reaction CoCp(CO)2* → CoCp(CO)* + CO* on Co/Si-terminated CoSi2(110) by RPBE//rev-vdW-DF2 (remark: this method puts whole depositions too far uphill) -> ΔrE for separately adsorbed species -1.46 eV
one palladium atom incorporated substitutionally on the silicon sublattice of tetragonal MoSi₂ at 2.3 Å below the Mo/Si-terminated (110) surface by rev-vdW-DF2 -> Pd z-coordinate relative to the top atoms of the clean slab (positive towards vacuum) -2.15 Å, displacement Δr of Pd from its nominal lattice site 0.14 Å, closest palladium–silicon contact distance 2.44 Å, closest palladium–molybdenum contact distance 2.70 Å, net charge on palladium (Bader partitioning) -0.73 e, largest atomic displacement in the host lattice 0.22 Å
otherwise H-covered Si(001)-2×1, reaction In(CH3)3(g) → In(CH3)2* + CH3* (dissociative adsorption) at the two atoms of one dimer (bare Si and bare Si), 2.36 nm² cell by HSE06-D3(BJ)//r²SCAN+rVV10 (remark: not checked against measurements) -> initial-state adsorption energy ΔE_ads (negative if energetically favourable) -0.96 eV, relative energy of the product (non-interacting reactants taken as zero) -3.38 eV
Mg3CdTe4 (P-43m), C on Cd's site, an ordered alloy by HSE06 -> PL FWHM (300 K, electron capture, initial charge +1) 0.32 eV